Computed values

CsNa2BO3(100) (space group Pmmn), thickness t = 5.9 Å by PBE+D3(BJ) → electron affinity χ 1.12 eV
SiS2, sheet by HSE06@PBE → electron affinity χ 3.41 eV
CdSiAs2, (11-20) film, thickness ≈ 8 Å, indices referred to the ordered cell, Bi substituted for the outermost As by r²SCAN → electron affinity χ 4.22 eV
BaCl2, (110) film, about 10 Å thick, with Pb for the outermost Ba by SCAN → electron affinity χ 3.29 eV
cubic SrF2(111) (space group Fm-3m), thickness t = 6.7 Å by HSEsol → electron affinity χ 1.11 eV
3C-SiC (space group F-43m), (110) surface, 9.2 Å film, hydrogen-capped by PBEsol → electron affinity χ 3.16 eV
chalcopyrite CuAlSe2(110), thickness t = 6.0 Å by PBE → electron affinity χ 4.74 eV
Ga3P2As(11-20) (space group P3m1), thickness t = 7.8 Å by PBEsol → electron affinity χ 4.17 eV